Calculated properties

| compound | space group | case | theory | electron effective mass [electron masses] |
|---|---|---|---|---|
| Al<sub>3</sub>BGaN<sub>8</sub>Sc<sub>3</sub> | Pm | - | mBJ | 0.37 |
| CsRbKScH6 | F-43m | - | PBEsol | 0.78 |
| Mo2SeTe3 | Pmn21 | - | vdW-DF-cx | 0.53 |
| epsilon-indium monoselenide | - | 2D slab, 2 layers | vdW-DF2 | 0.15 |
| AlCsH<sub>6</sub>KNa | F-43m | - | PBEsol | 0.38 |
| AlGa<sub>5</sub>In<sub>2</sub>O<sub>12</sub> | P1 | - | PBE | 0.23 |
| InN<sub>5</sub>Sc<sub>4</sub> | I4/m | - | rev-vdW-DF2 | 0.56 |
| As<sub>4</sub>CdMgSi<sub>2</sub> | I-4 | - | PBE+D3 | 0.10 |